Computed values

| compound | space group | system | functional | remark | result | measured |
|---|---|---|---|---|---|---|
| GeSb2Se4 | - | two-dimensional (2D) nanosheet | vdW-DF-cx | doubtful | ionization potential 5.76 eV | - |
| In2TeS | Pmn21 | - | PW91 | - | hole mass (harmonic mean over directions) 0.436 m_e | - |
| gamma-InSe | R3m | two-dimensional (2D) nanosheet, 1 layer | PBE+D3(BJ) | - | ionization potential 5.99 eV | - |
| MnP-type ZrTe | Pnma | (100) surface, 3.7 Å film | PBE | - | density of states within about 0.2 eV of the Fermi level 1.784 states/eV per atom | - |
| Hg3Bi2S2Cl8 | C2/m | - | rVV10 | - | energy of formation -0.89 eV per atom | - |
| ordered Ta0.5Nb0.5P | Cm | Ti_Ta center (site 2 of 2), 16.7% Ti | r2SCAN | - | lattice constant a 11.91 Å; lattice constant b 3.327 Å; lattice constant c 6.652 Å; mean distance from the doped site to its 6 nearest neighbours 2.520 Å; change in volume per atom -0.144 % | - |
| ordered InP0.75As0.25 | Amm2 | neutral V_As center, 32-atom cell, from the pure elements | PET-MAD-S 1.6 (machine-learned potential) | - | defect formation energy 2.54 eV | - |
| Mg2CdZn3O6 | R3 | - | r2SCAN | doubtful | hole mass (harmonic mean over directions) 0.766 m_e | - |
| YAlO3 | - | (11-20) thin film, about 11 Å thick | PBE | - | ionization potential 6.46 eV | - |
| GeBi2Te4 | R-3m | - | LDA | - | energy of formation -0.19 eV per atom | formation enthalpy = -149.8 kJ/mol, or -0.2218 eV/atom (298 K, EMF) |
| ordered In0.75Ga0.25Se0.75S0.25 | Pm | - | PBE+D3(BJ) | - | lowest optical phonon at the zone centre (negative if imaginary) 43.56 cm⁻¹ | - |
| scotlandite (PbSO3) | - | (010) slab, 8.0 Å film | r2SCAN | - | ionization potential 6.17 eV | - |
| La2ScInO6 | P21/c | - | PBEsol | - | hole mass (harmonic mean over directions) 1.157 m_e; energy of mixing from LaInO3 and LaScO3 in the Pnma structure -0.998 meV/atom | - |
| AlSb(110) slab | F-43m | 17.6 Å film | PBEsol+D3(BJ) | - | calculated smallest direct gap 1.195 eV | AlSb (F-43m): smallest direct gap = 2.22 eV (single crystal, 300 K, p-type, electroreflectance) |
| ZrSnS2Se2 | Pm | two-dimensional (2D) nanosheet, 2 layers | HSE06 | doubtful | electron affinity 6.26 eV | - |
| MnCoSb4 | P2/m | - | PBEsol | - | lattice constant a 5.688 Å; lattice constant b 3.293 Å; lattice constant c 6.469 Å; density 8.234 g/cm³; mean distance to the nearest neighbour 2.536 Å; β of the conventional cell 90.05 ° | - |